Q: What does r2SCAN+rVV10 give for NbSe2Cl2 (C2/m, monoclinic) (gap: HSE06, wavelength: 589, thickness: 500)?
A: The calculated Kane energy parameter of the lowest vertical band-to-band transition is 0.05 eV.

Q: What does r²SCAN give for NaScP2Se6 (P-31c, trigonal) (gap: G0W0, wavelength: 365, thickness: 500)?
A: The calculated Kane energy parameter of the lowest vertical band-to-band transition is 0.00 eV.

Task: estimate the r²SCAN result for Ge2Sb2Te5 (P3m1, trigonal) (gap: HSE06, wavelength: 589, thickness: 500).
Answer: calculated Kane energy parameter of the lowest vertical band-to-band transition 0.87 eV

Task: estimate the r²SCAN result for KLiP2O6 (C2, monoclinic) (gap: HSE06, wavelength: 589, thickness: 500).
Answer: calculated Kane energy parameter of the lowest vertical band-to-band transition 0.34 eV

Q: What does r²SCAN give for tetragonal SrWO4 (gap: HSE06, wavelength: 589, thickness: 500)?
A: The calculated Kane energy parameter of the lowest vertical band-to-band transition is 0.00 eV.

Q: What does r²SCAN give for Tl2Cu2SnS4 (Ibam) (gap: HSE06, wavelength: 589, thickness: 500)?
A: The calculated Kane energy parameter of the lowest vertical band-to-band transition is 0.00 eV.

Q: What does r²SCAN give for Lu4BiO4Br (Imma) (gap: HSE06, wavelength: 589, thickness: 500)?
A: The calculated Kane energy parameter of the lowest vertical band-to-band transition is 0.00 eV.

Task: estimate the r²SCAN result for perovskite SrHfS3 (gap: HSE06, wavelength: 450, thickness: 500).
Answer: calculated Kane energy parameter of the lowest vertical band-to-band transition 1.47 eV